We ran r²SCAN+rVV10 on LaZnSb [P3m1] and found that its σ_abs/V for a small spherical nanoparticle in water at λ = 400–700 nm is 13 μm²/μm³ and its σ_abs/V for a small spherical nanoparticle in water at λ = 700–1350 nm is 4.0 μm²/μm³.
When CoNiSi4 [P4/mmm] is calculated with r²SCAN, the σ_abs/V for a small spherical nanoparticle in water at λ = 400–700 nm is 9.1 μm²/μm³ and the σ_abs/V for a small spherical nanoparticle in water at λ = 700–1350 nm is 13 μm²/μm³.
When Pd2NiSi [Cmcm] is calculated with r²SCAN, the worst-axis ρ0λ is 14.9 ×10⁻¹⁶ Ω m².
We ran r²SCAN+rVV10 on YInSe3 [R3m] and found that its ab-plane hole mass is 0.74 m_0 and its c-axis hole mass mh,c is 11 m_0.